DFT results

(110)-oriented LiZnGeTaN4 surface [I-4] by r2SCAN -> surface formation energy 1.58 J m⁻²
(021)-oriented Ir3Ge2Te surface [Pnma] by r²SCAN+rVV10 -> surface formation energy 1.39 J m⁻²
LiIn4P3TeS [Imm2], (011) surface by r²SCAN+rVV10 -> surface formation energy 0.71 J m⁻²
(101)-oriented Ag2MgSnTe4 surface [I-4] by r²SCAN+rVV10 -> surface formation energy 0.41 J m⁻²